Crystal; Symmetry; Case; Method; Remark; Result
SiC; P63mc; Ni on Si's site at the Si core of the Frank partial of vacancy type, 4H polytype, Burgers vector 1/4[0001], line along ⟨11-20⟩, fault plane (0001), lowest core structure found, one defect per 12.3 Å of line; HSE06 on r2SCAN geometries; not checked against measurements; "transition level above the bulk valence band (0/-1, in the bulk) 0.82 eV; transition level above the bulk valence band (-1/-2, in the bulk) 2.28 eV"
Ge; Fd-3m; interstitial Co at the 30° Shockley partial, Burgers vector 1/6⟨112⟩, line along ⟨110⟩, glide plane (111), core structure: glide set, with its core atoms paired along the line, one defect per 16.1 Å of line; DFT-r2SCAN; not checked against measurements; transition level above the bulk valence band (+1/0, at the core) 0.13 eV